formula	system	method	remark	shift of the defect formation energy on -1.5% hydrostatic volume change, q = +1, Fermi level pinned at the valence band maximum [meV]	shift of the defect formation energy on +1.5% hydrostatic volume change, q = +1, Fermi level pinned at the valence band maximum [meV]	strain-induced shift in formation energy under -2% in-plane biaxial strain on (001), q = +1, EF = E_VBM [meV]	strain-induced shift in formation energy under +2% in-plane biaxial strain on (001), q = +1, EF = E_VBM [meV]	ΔE^f (q = +1, EF = Ev, σ ∥ [100], ε = -1%) [meV]	ΔE^f (q = +1, EF = Ev, σ ∥ [100], ε = +1%) [meV]
rutile GeO2	(Sb_Ge–v_O) defect complex, in its lowest form at each charge	HSE06	not checked against measurements	164	-172	312	-374	40	-57